{"formula": "MgO3Zn2", "sg": "I-4m2", "case": "-1% isotropic strain within the (110) plane", "xc": "DFT-PBEsol", "lowest optical phonon at the zone centre (negative if imaginary) [cm⁻¹]": 115.3, "mean electronic relative permittivity": 4.211, "long-wavelength refractive index (mean over directions)": 2.052}
{"formula": "As2S2Te", "sg": "I4/mmm", "case": "fixed Sb2S2Te cell", "xc": "hybrid DFT (HSE06)", "theoretical band gap [eV]": 0.00}
{"formula": "CNNaO", "sg": "Cmcm", "case": "under 8 GPa", "xc": "r²SCAN+D3(BJ)", "theoretical band gap [eV]": 4.90}
{"formula": "AlAsPY", "sg": "Cm", "case": "fixed SbAlPAs cell", "xc": "DFT (r2SCAN)", "theoretical band gap [eV]": 0.54}
{"formula": "HfMg2Pb", "sg": "P4/mmm", "xc": "HISS", "volume [Å³/atom]": 21.6}
{"formula": "Ba2BiPO6", "sg": "Fm-3m", "xc": "DFT-PBEsol", "remark": "doubtful", "hole mass (harmonic mean over directions) [m_e]": 1.046}
{"formula": "C15H10O2", "sg": "P-1", "case": "under 4.5 GPa", "xc": "MGGAC", "theoretical band gap [eV]": 1.75}
{"formula": "Al3GaInSb5", "sg": "Cm", "xc": "DFT (r2SCAN)", "remark": "doubtful", "mean electron mass [m_e]": 0.17}
{"formula": "Mn3Ge", "sg": "P63/mmc", "case": "+1.6% uniaxial strain along [1-100]", "xc": "EV93", "net moment [μB/atom]": 1.22, "experiment": "unstrained Mn3Ge (D0_22, I4/mmm): saturation moment per atom 0.23 μB (298 K, composition Mn3.4Ge)"}
{"formula": "Si2BGe", "sg": "C2/m", "xc": "MS1", "remark": "doubtful: a label or description may not fit the structure that was computed", "density of states within about 0.2 eV of the Fermi level [states/eV per atom]": 0.409}
{"formula": "La3Li2Ga2", "sg": "C2/m", "case": "on the lattice of La3Cu2Ga2", "xc": "DFT (r2SCAN)", "density of states within about 0.2 eV of the Fermi level [states/eV per atom]": 0.823}
{"formula": "Cu3PtRh3", "sg": "R3m", "xc": "SevenNet-l3i5 (machine-learned potential)", "bulk modulus [GPa]": 213}